Task: estimate the RPBE//r2SCAN+rVV10 result for the reaction Si-H* + Al(acac)3 → Si-Al(acac)2* + Hacac (ligand exchange on a hydrogen-ended surface) on Si(100)-(2×1), with one H on each dimer atom (1.18 nm² cell) (remark: not checked against measurements; includes a rearrangement after desorption).
Answer: ΔE<sub>des</sub> (gaseous product) -1.36 eV

Q: What does RPBE give for C_3≡C• dangling bond near the interface of SiO<sub>2</sub> on diamond(111) (0.7 Å into the diamond from interface 1, total charge 0, reaction: C• + H2 → C-H + H) (remark: one path at one site in one model; not checked against measurements)?
A: The forward activation energy is 0.58 eV, the E<sub>a</sub>,rev is 0.40 eV and the energy difference between final and initial states, E<sub>f</sub> − E<sub>i</sub> is 0.17 eV.

Task: estimate the HSE06-D3(BJ)//r2SCAN+rVV10 result for the reaction Zr* + 4 F* + HCOOH(g) → Zr vacancy + ZrF3(HCOO)(g) + HF(g) at a top Zr atom (originally bonded to 6 F; already out on the surface, 6.4 Å from its lattice site) on fluorinated monoclinic ZrO2(-111), with 18.0 F per nm² (in a rebuilt form of the surface, 1.33 nm² cell) (remark: r2SCAN+rVV10 missed its lab check on which materials etch; the surface has many rebuilt forms, and lower ones may exist; the surface is metastable, as it has a lower form).
Answer: ΔE<sub>overall</sub> per atom removed 2.69 eV

Task: estimate the harmonic transition-state theory on rev-vdW-DF2 result for H transfer from adsorbed CH<sub>2</sub>CHCCH to the Si/Ti-terminated C54-TiSi<sub>2</sub>(131) surface (unit cell with a < b < c) to give CH<sub>2</sub>CHCC* and H* (remark: this method missed its lab check on barriers).
Answer: lg(k<sub>fwd</sub>/s⁻¹) at 200 °C 2.8, lg(k<sub>fwd</sub>/s⁻¹) at 300 °C 4.7, lg(k<sub>fwd</sub>/s⁻¹) at 400 °C 6.1, log10 of the reverse reaction rate per site in s⁻¹ at unit coverages and 300 °C 6.6 and log10 of the reactive sticking probability at 300 °C 0.0